compound, space group, system, method, remark, result
orthorhombic W3TiCN3, Pmm2, -, GGA-PBEsol, -, θD from the mean sound velocity 664.7 K
MoPt, Pmma, -, GGA-PBEsol, -, room-temperature resistivity 21 μΩ cm
cubic AuNa2Br, Fm-3m, -, GGA-PBEsol, -, incompressibility 25 GPa
cubic SnCu4Au, F-43m, -, PET-MAD-S 1.6 (machine-learned potential), -, softest optical mode frequency at q = 0 (negative if unstable) 34.37 1/cm
Mg2Y2ZnAu3, I4mm, -, HSE, without LO-TO splitting, maximum zone-center phonon frequency (no LO-TO splitting) 226 1/cm
ZnN, F-43m, -, r²SCAN, without LO-TO splitting, maximum zone-center phonon frequency (no LO-TO splitting) 423 1/cm
tetragonal ordered Ca5Mg0.5Cd0.5, I4/mmm, -, r²SCAN, -, cell volume per atom 39 A^3/atom
orthorhombic Au4PtBa, Cmmm, at 1 GPa, HISS, without LO-TO splitting, maximum zone-center phonon frequency (no LO-TO splitting) 174 1/cm
tetragonal Sn4Ni, I4/mmm, "+2.4% biaxial strain in the (001) plane, other dimensions held", GGA-PBEsol, -, softest optical mode frequency at q = 0 (negative if unstable) 18.73 1/cm
cubic AlScYIn, F-43m, -, SevenNet-0 (machine-learned potential), -, cell volume per atom 23 A^3/atom
tetragonal Al4Ti2Sc, I4/mmm, -, HSE, -, formation energy -0.5 eV atom⁻¹
SrPbS2O8, P-3m1, -, GGA-PBEsol, -, incompressibility 57 GPa